PBEsol on HSE06 geometries run on bixbyite diindium trioxide, Ag_In, charge -1, spin 1/2, on the In site with 6 O at a mean 2.19 Å, about C2 symmetry, nucleus: In with 6 O at 2.14 to 2.24 Å, 3.77 Å from the atom with the most spin, mean of 2 alike (remark: the sign means little, as η is near 1) finished: e²Qq/h of ¹¹⁵In = 83.6 MHz